With hybrid DFT (HSE06), we obtain for tetragonal ordered MnIn0.5Ga0.5 (space group #123) (on the lattice of Ti2InGa) a lowest optical phonon at the zone centre (negative if imaginary) of 80.68 cm⁻¹.
Calculations on tetragonal Ni3Sn (space group #139) (-1% biaxial strain in the (110) plane) with DFT (PBEsol) yield a lowest optical phonon at the zone centre (negative if imaginary) of 165.3 cm⁻¹.
Calculations on YNiHgGe2 (space group I-4m2) with DFT (r2SCAN) yield a lowest optical phonon at the zone centre (negative if imaginary) of 15.96 cm⁻¹.
With PET-OMat-S (machine-learned potential), we obtain for CaMnCr4Se8 (space group F-43m) (+1% uniaxial strain along [111]) a lowest optical phonon at the zone centre (negative if imaginary) of 74.35 cm⁻¹.
With DFT (PBEsol), we obtain for NiCu2In4 (space group R-3m) (on the lattice of NiAu2In4) a lowest optical phonon at the zone centre (negative if imaginary) of 61.41 cm⁻¹.
With PBEsol0, we obtain for Ca4BiTe2Br (space group I4/mmm) (at 1 GPa) a lowest optical phonon at the zone centre (negative if imaginary) of 51.40 cm⁻¹.
Calculations on tetragonal ordered Mg0.5Hg0.5Se (space group #115) with DFT (PBEsol) yield a lowest optical phonon at the zone centre (negative if imaginary) of 35.80 cm⁻¹, a mean lattice thermal conductivity at 300 K of 1.956 W/(m K), a lattice thermal conductivity across the c axis at 300 K of 2.149 W/(m K), a lattice thermal conductivity along the c axis at 300 K of 1.570 W/(m K) and a mean lattice thermal conductivity at 300 K with a single isotope of each element of 1.976 W/(m K).
Calculations on TiNbRu2 (space group P4/mmm) (+2.4% shear strain between [100] and [001]) with DFT (r2SCAN) yield a lowest optical phonon at the zone centre (negative if imaginary) of 112.2 cm⁻¹.